{"formula": "Al3Ti7B20", "sg": "P6/mmm, no. 191", "xc": "r²SCAN", "volume [Å³ per atom]": 8.5}
{"formula": "Rh4Zr3Te4", "sg": "P-43m", "xc": "r²SCAN", "volume [Å³ per atom]": 22.6}